dried amorphous SiO2, with strained, exposed Si and 1.4 free OH per nm², AsH3 adsorbed, 1.45 nm² cell | transition-state theory on rev-vdW-DF2//r2SCAN+rVV10 (remark: not checked against measurements; one patch of a glass that a learned potential made; the slab has a lower form) | Arrhenius parameter Ea of molecular desorption at 250 °C: 0.23 eV | log10[k_des,mol (s⁻¹)] at 150 °C: 12.4 | log10[k_des,mol (s⁻¹)] at 250 °C: 12.9
amorphous Si₃N₄ with 4.3 NH₂ and 4.3 NH per 100 Å² of surface, tricarbonyl(trimethylenemethane)ruthenium adsorbed on a full inhibitor layer of butanoic acid (bound by nPrCOOH + NH2* → C4H7O2* + NH3; 4.3 per nm²), less one molecule per cell,, 1.16 nm² surface unit cell | transition-state theory on ωB97M-V//r2SCAN+rVV10 (remark: not checked against measurements; one patch of a glass that a learned potential made; the slab has a lower form; with estimated vibrations) | Arrhenius parameter Ea of molecular desorption at 250 °C: 0.54 eV | log10[k_des,mol (s⁻¹)] at 150 °C: 11.0 | log10[k_des,mol (s⁻¹)] at 250 °C: 12.3